Computed values

Rb2BaP2O7 in R32 by r2SCAN => volume 18.9 Å^3/atom
RhPt2 in Cmcm by r2SCAN => ε1 at 633 nm -24, imaginary part of the dielectric function at 633 nm 27